DFT results

4H-carborundum in P6<sub>3</sub>mc, N<sub>i</sub> defect, 4H polytype, charge +1, C1 but nearly Cs symmetry by RPBE at r2SCAN's lattice → N–C bond length at the defect 1.330 Å
amorphous InGaZnO<sub>4</sub> surface with OH at an areal density of 6.9 nm⁻², N atom (bonded to 2 C and Si; accepting an H bond from O) of intact adsorbed SiMe2(NMe2)2, coverage 0.86 per nm² by r2SCAN+rVV10 (remark: one small patch, and a learned potential made the glass; the surface is metastable, as it has a lower form; a bond of the surface opens) → length of the N–C bond 1.47 Å, length of the N–Si bond 1.75 Å, H···acceptor distance of the hydrogen bond accepted from O 1.73 Å, height h above the top non-H atom of the adsorbate-free slab 2.1 Å
F-terminated α-cristobalite SiO<sub>2</sub>(101) (4.9 F/nm²), N atom (bonded to 2 C and Si, and to Si of the surface) of intact adsorbed SiMe3(NMe2), coverage 0.61 per nm² by r2SCAN+rVV10 → length of the N–C bond 1.49 Å, length of the N–Si bond 1.85 Å, N–Si(surf) bond length 2.07 Å, height h above the top non-H atom of the adsorbate-free slab 0.6 Å
(0001)-oriented β-Si<sub>3</sub>N<sub>4</sub> with surface concentrations of 6.0 × 10¹⁴ NH<sub>2</sub>/cm² and 6.0 × 10¹⁴ NH/cm², N atom (in C2H7NSi; bonded to 2 C and Si) of the adsorbed product of the step N-H* + N-SiH(NMe2)2* → (N)2SiH(NMe2)* + HNMe2 (earlier: SiH(NMe2)3 binds at N-H and loses NMe2 as HNMe2), coverage 0.67 per nm² by r2SCAN+rVV10 (remark: the product may have lower forms) → length of the N–C bond 1.45 Å, length of the N–Si bond 1.73 Å, height h above the top non-H atom of the adsorbate-free slab 1.6 Å
Ru(0001)-(2×2) with 0.25 ML of O in hcp sites, N atom (bonded to 2 C and Sn, and to Ru of the surface; one of 2 alike) of intact adsorbed Sn(NMe2)4, coverage 0.99 per nm² by r2SCAN+rVV10 (remark: at best metastable, as a reacted form is lower; a bond of the surface opens) → length of the N–C bond 1.46 Å, length of the N–Sn bond 2.32 Å, N–Ru(surf) bond length 2.23 Å, height h above the top non-H atom of the adsorbate-free slab 1.2 Å
amorphous HfO2 with 6.7 OH per nm², N atom (bonded to 2 C and Zr; one of 2 alike) of intact adsorbed ZrCp(NMe2)3, coverage 0.84 per nm² by r2SCAN+rVV10 (remark: one small patch, and a learned potential made the glass; a bond of the surface opens) → length of the N–C bond 1.45 Å, length of the N–Zr bond 2.11 Å, height h above the top non-H atom of the adsorbate-free slab 3.8 Å
adsorbate-free CoSi<sub>2</sub>(111) cut to expose an intact Si-Co-Si sandwich layer, N atom (bonded to 2 C and Zr, and to Si of the surface; one of 3 alike) of intact adsorbed Zr(NMe2)4, coverage 0.91 per nm² by r2SCAN+rVV10 → length of the N–C bond 1.47 Å, length of the N–Zr bond 2.32 Å, N–Si(surf) bond length 1.86 Å, height h above the top non-H atom of the adsorbate-free slab 1.9 Å
bare (010) surface of NiSi (space group Pnma, b < a and b < c), N atom (bonded to C and N, and to Si of the surface) of intact adsorbed benzotriazole, coverage 0.89 per nm² by r2SCAN+rVV10 (remark: the thin slab distorts; the surface is metastable, as it has a lower form) → length of the N–C bond 1.40 Å, interatomic distance between bonded N atoms 1.42 Å, N–Si(surf) bond length 1.80 Å, height h above the top non-H atom of the adsorbate-free slab 1.6 Å
(110) surface of molybdenum with a 2×1 superstructure of oxygen in threefold hollows at half-monolayer coverage, N atom (bonded to 2 C and Zr; one of 2 alike) of intact adsorbed Zr(NMe2)4, coverage 0.89 per nm² by r2SCAN+rVV10 (remark: partly dissociated, with a bond stretched by over 18%) → length of the N–C bond 1.45 Å, length of the N–Zr bond 2.07 Å, height h above the top non-H atom of the adsorbate-free slab 3.0 Å
amorphous Al2O3 with 7.2 OH per nm², N atom (bonded to C and N, and to Al of the surface) of intact adsorbed 1,2,4-triazole, coverage 0.90 per nm² by r2SCAN+rVV10 (remark: one small patch, and a learned potential made the glass; the surface is metastable, as it has a lower form) → length of the N–C bond 1.33 Å, interatomic distance between bonded N atoms 1.35 Å, N–Al(surf) bond length 2.02 Å, height h above the top non-H atom of the adsorbate-free slab 0.0 Å
bare Si(100), with buckled dimers (p(2×2)), N atom (bonded to 2 C and Si, and to Si of the surface; one of 2 alike) of intact adsorbed SiH2(NMe2)2, coverage 0.85 per nm² by r2SCAN+rVV10 (remark: partly dissociated, with a bond stretched by over 18%) → length of the N–C bond 1.47 Å, length of the N–Si bond 2.14 Å, N–Si(surf) bond length 1.87 Å, height h above the top non-H atom of the adsorbate-free slab 1.5 Å